First-principles data

PBE run on ordered HgSe0.5Te0.5 (space group #38) (remark: doubtful) finished: mean distance to the nearest neighbour = 2.812 Å
PBE run on ordered Ge0.375Si0.625 (space group #8), at 8 GPa finished: volume = 19.9 Å³/atom
LDA run on NiPS3, ultrathin sheet (remark: doubtful) finished: lowest optical phonon at the zone centre (negative if imaginary) = 127.3 cm⁻¹
PBE run on ordered InAs0.5Sb0.5 (space group #115) finished: density of states within about 0.2 eV of the Fermi level = 0.422 states/eV per atom